formula & case & method & remark & IR intensity gained per cell (single-line equivalent at equal height) [km/mol] \\
\hline
clean Si(001)-2×1 & gain peak (mostly the Si-H stretch of SiH2 bonded to C and Si) in the infrared difference spectrum (after less before, reacting groups only, field normal to the surface, 20 cm-1 line width) of the step SiH3CH3(g) → SiH2CH3* + H* (at the two atoms of one dimer (bare Si and bare Si)), 2.4 nm² cell & r2SCAN+rVV10 & not checked against measurements; this method's intensities are noisy on Si and Ge, and weak ones by twofold or more; the product may have lower forms & 16 \\
alpha-cristobalite SiO$_{2}$ (101) surface carrying 4.9 × 10¹⁴ single silanols/cm² & gain peak (mostly the O-H stretch of OH bonded to Hf) in the infrared difference spectrum (after less before, reacting groups only, field normal to the surface, 20 cm-1 line width) of the step O-HfCl3* + H2O → O-HfCl2(OH)* + HCl (earlier: HfCl4 binds at O-H and loses Cl as HCl), supercell cross-section 1.6 nm² & r2SCAN+rVV10 & not checked against measurements; the product may have lower forms & 29 \\